Zn5Co6Hf (space group Cmmm) by r²SCAN → density of electronic states g(E) within roughly 0.4 eV on either side of the Fermi level 0.946 states/eV per atom
TiAl3 (space group I4/mmm), Ta substituting for Al (site 5 of 5), 8.33% Ta by OFR2 → density of electronic states g(E) within roughly 0.4 eV on either side of the Fermi level 0.448 states/eV per atom
Al4Pt2Rh (space group C2/m) by r2SCAN+SOC → density of electronic states g(E) within roughly 0.4 eV on either side of the Fermi level 0.158 states/eV per atom
Fe2NbTaB2 (space group Amm2), neutral Nb-site vacancy, 30-atom host supercell by HSE06 → density of electronic states g(E) within roughly 0.4 eV on either side of the Fermi level 0.269 states/eV per atom, electron spin polarization in an energy window around E_F -19.06 %, total spin magnetic moment of the cell 24.88 Bohr magnetons, maximum atom-resolved spin moment 3.072 Bohr magnetons
Zr3Hf4C2N5 (space group I4mm) by BEEF-vdW → density of electronic states g(E) within roughly 0.4 eV on either side of the Fermi level 0.275 states/eV per atom
Nb2Ti2CN3 (space group P4mm) by r²SCAN → density of electronic states g(E) within roughly 0.4 eV on either side of the Fermi level 0.428 states/eV per atom
CuHfSc (space group I4mm), neutral Cu-site vacancy, 27-atom host supercell by r2SCAN+D3(BJ) → density of electronic states g(E) within roughly 0.4 eV on either side of the Fermi level 1.131 states/eV per atom
RhVNb2 (space group P4_2/mmc) by r²SCAN → density of electronic states g(E) within roughly 0.4 eV on either side of the Fermi level 0.942 states/eV per atom
HfMoSi4 (space group P4/mmm), neutral Si vacancy (9-fold site), 24-atom cell by rev-vdW-DF2 → density of electronic states g(E) within roughly 0.4 eV on either side of the Fermi level 0.398 states/eV per atom
Sn4NbS8Se2 (space group P-3m1), Bi-on-Sn substitution (next to 3 S and 3 Se), on 1 of 16 sublattice sites by HSE06+D3(BJ) → density of electronic states g(E) within roughly 0.4 eV on either side of the Fermi level 0.167 states/eV per atom
In2Al4N3P3 (space group P1), neutral In-on-Al antisite (site 1 of 4), 24-atom cell by HSE06 → density of electronic states g(E) within roughly 0.4 eV on either side of the Fermi level 0.068 states/eV per atom
Au4Si (space group C222_1), Ge-on-Si substitution, on 1 of 6 sublattice sites by PBEsol → density of electronic states g(E) within roughly 0.4 eV on either side of the Fermi level 0.167 states/eV per atom
Zr6C5O (space group C2/m) by PBEsol → density of electronic states g(E) within roughly 0.4 eV on either side of the Fermi level 0.224 states/eV per atom, G_VRH 173.3 GPa, E_VRH 416.8 GPa, Voigt-Reuss-Hill Poisson ratio ν_VRH 0.202, polycrystalline P-wave velocity 8.235 km s⁻¹, polycrystalline shear wave velocity 5.031 km s⁻¹
Al5W (space group P6_322), Ti-on-Al substitution (site 1 of 3), on 1 of 40 sublattice sites by mBEEF → density of electronic states g(E) within roughly 0.4 eV on either side of the Fermi level 0.221 states/eV per atom
GaNb3C (space group Cmcm), neutral Nb-site vacancy (15-fold site), 30-atom host supercell by PBEsol → density of electronic states g(E) within roughly 0.4 eV on either side of the Fermi level 0.517 states/eV per atom
Hf5C4N (space group C2/m) by r2SCAN+D3(BJ)-ATM → density of electronic states g(E) within roughly 0.4 eV on either side of the Fermi level 0.145 states/eV per atom